When orthorhombic TiZrGe (Ima2) is calculated with optB86b-vdW, the formation energy per atom is -0.63 eV/atom.
When tetragonal Na2K2SSe (P4mm) is calculated with PET-OMat-S (machine-learned potential), the formation energy per atom is -0.89 eV/atom.
When KCuC2 (P4/mmm) is calculated with SevenNet-l3i5 (machine-learned potential), the formation energy per atom is 0.20 eV/atom.
We ran HSE06 on rhombohedral CsRbPdH2 (R3m) and found that its formation energy per atom is -0.32 eV/atom.